DFT results

formula  symmetry  method  remark  effective mass of electrons [m₀]
Sc2InYN4  P4mm  DFT (LDA)  doubtful: the gap is so narrow that the bands may be inverted  0.22